First-principles data

DFT (r2SCAN) gives Li2O4Po in P4_122 an energy of formation of -1.4 eV/atom.

r2SCAN+rVV10 gives AsB2P in I-42d an energy of formation of -0.3 eV/atom.

DFT (r2SCAN) predicts that C2LaV in Pnma has an energy of formation of -0.3 eV/atom.

r2SCAN+rVV10 gives CuNaSnTe2 in Pnma an energy of formation of -0.4 eV/atom.

DFT (r2SCAN) gives Au5Al6O12 in Amm2 an energy of formation of -2.1 eV/atom.

DFT (r2SCAN) gives As3B4Fe12 in P4_2/mmc an energy of formation of -0.1 eV/atom.

r2SCAN+D4 predicts that H4Si3O4 in P21 has an energy of formation of -1.6 eV/atom.

hybrid DFT (HSE06) gives Pb15RhS32 in C2 an energy of formation of -0.3 eV/atom.

DFT (r2SCAN) predicts that Y2Co7 in R-3m has an energy of formation of -0.1 eV/atom.

DFT (r2SCAN) predicts that Sc4TaC4Br in R-3m has an energy of formation of -0.9 eV/atom.

r2SCAN+rVV10 gives Ba3H2O6Si2 in Pmn2_1 an energy of formation of -2.6 eV/atom.

DFT (r2SCAN) predicts that B6InNb4S2 in P-6m2 has an energy of formation of -0.8 eV/atom.